| crystal | space group | functional | lowest optical phonon at the zone centre (negative if imaginary) [cm⁻¹] |
|---|---|---|---|
| IrAlF6 | R-3 | PET-OMat-S (machine-learned potential) | 145.6 |